DFT results

Ag2Cs4F13 [Cmmm] was studied in r2SCAN meta-GGA, where its crystal density equals 4.47 g/cm3, its energy above the lowest-energy combination of other phases equals 22 meV atom⁻¹ and its cohesive energy equals 2.95 eV per atom.

Cs2SbCl6 [P-3m1] was studied in r2SCAN meta-GGA, where its crystal density equals 3.47 g/cm3, its energy above the lowest-energy combination of other phases equals 20 meV atom⁻¹, its cohesive energy equals 2.90 eV per atom and its total density of states (TDOS) at E_F equals 0.48 per eV per atom.

MgBr2 [Fd-3m] (no spin) was studied in r2SCAN+rVV10, where its crystal density equals 3.86 g/cm3 and its cohesive energy equals 3.29 eV per atom. In experiments on MgBr2 (P-3m1), the density is 3.7 g/cm³ (298 K) and the cohesive energy is 222.9 kcal/mol, or 3.222 eV per atom.

Within r2SCAN+U, Na4MnOF4 [P3m1] is found to have a crystal density of 3.18 g/cm3 and an energy above the lowest-energy combination of other phases of 26 meV atom⁻¹.

Within r2SCAN meta-GGA, Ru2CaP2 [I4/mmm] is found to have a crystal density of 6.24 g/cm3, a cohesive energy of 5.32 eV per atom and a total density of states (TDOS) at E_F of 0.249 per eV per atom.

Within r2SCAN+rVV10, NpOs2 [Fm-3m] is found to have a crystal density of 17.64 g/cm3, an energy above the lowest-energy combination of other phases of 995 meV atom⁻¹, a cohesive energy of 6.52 eV per atom and a total density of states (TDOS) at E_F of 1.40 per eV per atom.

AuLuSe2 [Pnma] was studied in r2SCAN+rVV10, where its crystal density equals 8.89 g/cm3, its energy above the lowest-energy combination of other phases equals 78 meV atom⁻¹ and its cohesive energy equals 4.71 eV per atom.

Al(HF2)F2 [R3] was studied in r2SCAN meta-GGA, where its crystal density equals 2.28 g/cm3 and its cohesive energy equals 4.68 eV per atom.

AlBe3Nb2 [R-3m] was studied in r2SCAN meta-GGA, where its crystal density equals 5.23 g/cm3, its energy above the lowest-energy combination of other phases equals 23 meV atom⁻¹, its cohesive energy equals 4.95 eV per atom and its total density of states (TDOS) at E_F equals 0.66 per eV per atom.

Within r2SCAN meta-GGA, Ca2RhIrO6 [C2/m] is found to have a crystal density of 6.98 g/cm3 and a cohesive energy of 5.30 eV per atom.

Li7Ge3OsO12 [C2] was studied in r2SCAN meta-GGA, where its crystal density equals 5.24 g/cm3 and its cohesive energy equals 4.79 eV per atom.

Within DFT-LDA, rock-salt NaCl is found to have a crystal density of 2.38 g/cm3. In experiments on it, the density is 2.17 g/cm³ (halite, 298 K).

Within r2SCAN meta-GGA, Li2O [Fm-3m] is found to have a crystal density of 2.08 g/cm3, an energy above the lowest-energy combination of other phases of -734 meV atom⁻¹ and a cohesive energy of 3.98 eV per atom. In experiments on it, the density is 2 g/cm³ (293 K) and the cohesive energy is 4.04 eV per atom (cubic, atomization enthalpy at 298 K, thermochemical cycle).

GaIr4FeMn2 [I4/mmm] was studied in r2SCAN meta-GGA, where its crystal density equals 15.09 g/cm3, its energy above the lowest-energy combination of other phases equals 47 meV atom⁻¹, its cohesive energy equals 5.68 eV per atom and its total density of states (TDOS) at E_F equals 0.45 per eV per atom.

TaRb2F6 [I4/mmm] was studied in r2SCAN+rVV10, where its crystal density equals 4.90 g/cm3, its energy above the lowest-energy combination of other phases equals 134 meV atom⁻¹ and its cohesive energy equals 4.94 eV per atom.

sodium ferrite [I-4] was studied in r2SCAN+U, where its crystal density equals 3.39 g/cm3 and its energy above the lowest-energy combination of other phases equals 101 meV atom⁻¹. As measured, NaFeO2 (phase not stated) has a density of 4.05 g/cm³.